First-principles data

When the reaction AlH3(NMe3) → AlH2(NMe3)* + H* (AlH3(NMe3) = trihydrido(trimethylamine)aluminium) on Cu (111), bare (0.88 nm² periodic slab model) is calculated with rev-vdW-DF2//r2SCAN+rVV10 (remark: not checked against measurements), the annealed-surface reaction energy, separated reactants to adsorbed products is -1.67 eV. We ran optB88-vdW//r2SCAN+rVV10 on the reaction IiPr → C9H15N2* + H* (by C-H scission; IiPr = 1,3-diisopropylimidazol-2-ylidene) on Ru (0001), bare (1.01 nm² periodic slab model) (remark: not checked against measurements) and found that its annealed-surface reaction energy, separated reactants to adsorbed products is -2.66 eV. We ran rev-vdW-DF2//r2SCAN+rVV10 on the reaction MoO2Cl2 → MoO2Cl* + Cl* at a full inhibitor layer of CF3COOH (bound by CF3COOH → C2OF3* + O* + ½ H2; 3.9 per nm²) on bare Mo(110) (1.54 nm² cell) (remark: not checked against measurements) and found that its reaction energy from the separated reactants to the adsorbed products is -0.41 eV. We ran HSE06-D3(BJ)//r2SCAN+rVV10 on the reaction PhSH → SPh* + H* (by S-H scission, opening one of the surface's Si-N bonds; PhSH = benzenethiol) on amorphous Si3N4 with 4.3×10¹⁴ cm⁻² NH2 and 4.3×10¹⁴ cm⁻² NH (1.16 nm² periodic slab model) (remark: not checked against measurements; its edge-sharing tetrahedra may be unusually reactive; one patch of a glass that a learned potential made; the slab has a lower form) and found that its annealed-surface reaction energy, separated reactants to adsorbed products is -0.85 eV. When the reaction C2H6* → 2 CH3* on Ir(111) is calculated with r2SCAN+rVV10//rev-vdW-DF2 (remark: not checked against measurements), the reaction energy E_rxn, non-interacting separate adsorbates is -0.06 eV. We ran optB88-vdW//r2SCAN+rVV10 on the reaction WOCl4 → WOCl* + Cl* + Cl* + Cl* (in which further bonds part too) on W (110), bare (1.13 nm² periodic slab model) (remark: not checked against measurements; other bonds change too) and found that its annealed-surface reaction energy, separated reactants to adsorbed products is -6.51 eV. We ran RPBE//rev-vdW-DF2 on CH2C(O)CHCCHCH* + O* -> CH2C(O)CHCCHC* + OH* on Rh (111) (remark: not checked against measurements) and found that its reaction energy E_rxn, non-interacting separate adsorbates is 0.37 eV. When the reaction O-H* + Hf(NMe2)4 → O-Hf(NMe2)3* + HNMe2 (Hf(NMe2)4 = tetrakis(dimethylamido)hafnium) at a full inhibitor layer of trimethoxy(phenyl)silane (bound by SiPh(OMe)3 + H* → SiC8H11O2* + CH4O; 2.5 per nm²), less one molecule per cell, on amorphous HfO2 with 6.7 OH per nm² (1.19 nm² cell) is calculated with r2SCAN+rVV10 (remark: not checked against measurements; a surface atom is drawn up, over an unknown barrier; one patch of a glass that a learned potential made; the reference layer relaxed to a lower form), the reaction energy from the separated reactants to the adsorbed products is -0.96 eV and the ΔEr for non-interacting reactants going to non-interacting products is -0.72 eV. When the reaction MoO2Cl2 → MoOCl2* + O* at a full inhibitor layer of (dimethylamino)trimethylsilane (bound by SiMe3(NMe2) → SiC5H14N* + ½ H2; 2.0 per nm²) on Co (0001), bare (1.47 nm² periodic slab model) is calculated with rev-vdW-DF2//r2SCAN+rVV10 (remark: not checked against measurements), the reaction energy from the separated reactants to the adsorbed products is -1.58 eV. We ran RPBE//rev-vdW-DF2 on breakdown of CH2CN already adsorbed on Co/Si-terminated CoSi(100) into CH2* and CN* (remark: not checked against measurements) and found that its reaction energy E_rxn, non-interacting separate adsorbates is 0.30 eV. When CH3O* dissociation to HCHO* and H* on Mo/Si-terminated t-MoSi2(110) is calculated with r2SCAN+rVV10//rev-vdW-DF2 (remark: not checked against measurements), the reaction energy E_rxn, non-interacting separate adsorbates is -0.12 eV. We ran r2SCAN+rVV10//rev-vdW-DF2 on the surface reaction Mo(NH)Cl4(ads) → MoCl4(ads) + NH(ads) on Mo/N-terminated β-Mo2N(001) (remark: this method puts whole depositions too far uphill; may include the slab's own magnetism) and found that its reaction energy E_rxn, non-interacting separate adsorbates is -0.81 eV.